DFT results

compound; symmetry; system; theory; remark; result
Pt5Ag6; C2/m; (001) surface, 13.3 Å film; GGA-PBEsol; -; electronic DOS in a window of about ±0.2 eV centered on the Fermi energy 0.533 states/eV per atom
YScTe; P4/nmm; neutral Sc_Y center, 24-atom supercell, elemental reference states; PET-OMAD-S (machine-learned potential); -; defect formation energy 0.39 eV
1T-platinum disulfide; P-3m1; Fe_Pt center, 11.1% Fe substitution; r²SCAN+rVV10; -; "a-axis length 3.541 Å; length of lattice vector c 5.016 Å; average of the 6 shortest interatomic distances from the doping site 2.305 Å; lattice volume change on a per-atom basis -2.795 %"
Fe2NiB (010) surface; Pnma; film thickness 9.8 Å; GGA-PBEsol; -; surface energy σ 3.11 J/m^2
Pd2Au3In; Fddd; neutral V_In center, 36-atom supercell, elemental reference states; SevenNet-0 (machine-learned potential); -; defect formation energy 1.83 eV
BaAgBi; P-6m2; As substituting for Bi, 25% As; HSE06; -; electronic DOS in a window of about ±0.4 eV centered on the Fermi energy 0.053 states/eV per atom
Mo2IrCo (110) surface; P4/mmm; film thickness 5.7 Å; HISS; -; calculated energy band gap 0.00 eV
Au3Al2 (100) surface; Pnma; film thickness 6.0 Å; r²SCAN+D4; -; electronic DOS in a window of about ±0.2 eV centered on the Fermi energy 0.349 states/eV per atom
Nb5Bi; Cmmm; (100) surface, 6.9 Å film; GGA-PBEsol; doubtful; electronic DOS in a window of about ±0.2 eV centered on the Fermi energy 0.915 states/eV per atom
ZrRuPdGa; I-4m2; neutral Ru_Ga center, 32-atom supercell, elemental reference states; GGA-PBEsol; -; defect formation energy 1.79 eV
TbZn3; Pnma; -; SevenNet-l3i5 (machine-learned potential); -; enthalpy of formation -0.37 eV/atom
inverse Heusler Fe2CoGe (110) surface; -; film thickness 6.0 Å; HSE06; -; magnetic moment per atom 1.90 μ_B/atom
CaSeO4; Cmce; N substituting for O (site 1 of 3), 1 in 16; HSE06; -; "calculated largest energy gap near the Fermi level 2.813 eV; calculated energy gap between occupied and unoccupied states 2.813 eV; total magnetic moment per cell 1 Bohr magnetons; largest atomic spin magnetic moment 0.634 Bohr magnetons"
Co2PdNi2; I4/mmm; -; r²SCAN; -; "electronic DOS in a window of about ±0.2 eV centered on the Fermi energy 0.779 states/eV per atom; electron spin polarization in an energy window around E_F -62.17 %; largest atomic spin magnetic moment 2.055 Bohr magnetons"
BaZn2Sb2 (100) surface; P4/nmm; film thickness 12.6 Å; r²SCAN+SOC; doubtful: it includes the strain energy of another functional's geometry; surface energy σ 0.40 J/m^2
CoNi4Ag3; Cmmm; -; HSE06; doubtful: it includes the strain energy of another functional's geometry; energy relative to the composition-weighted average of Ni5Ag3 and Co5Ag3 in their Cmmm forms -16.33 meV/atom
CdSiN2; Pna2_1; P_N center (site 2 of 2), 1 in every 16 substituted; MACE-MPA-0 (machine-learned potential); -; ΔE_sub 2.31 eV
Li2S; P63/mmc; (11-20) surface, 9.7 Å film; HSE06@PBE; -; calculated smallest direct gap 4.197 eV
TaMo10 (110) surface; C2/m; film thickness 8.3 Å; PET-MAD-S 1.6 (machine-learned potential); -; surface energy σ 3.25 J/m^2
gamma-Nb4N3; I4/mmm; Na_Nb center (5-fold site), 1 in every 20 substituted; r²SCAN+rVV10; -; electronic DOS in a window of about ±0.4 eV centered on the Fermi energy 0.395 states/eV per atom
Ca2CdAs2; Cmc21; (110) surface, 12.4 Å film; r²SCAN; -; electron affinity 2.34 eV
Au3In4Sn2; I-4m2; (100) surface, 7.0 Å film; vdW-DF; doubtful: the cell's symmetry or starting geometry may have kept it from a lower structure; vacuum work function 4.08 eV
Sr2In3GaS8; P222; -; GGA-PBEsol; -; electron band mass 0.38 m₀
MnNbO4 (100) surface; I-4m2; film thickness 3.9 Å; GGA-PBEsol; -; IP 6.42 eV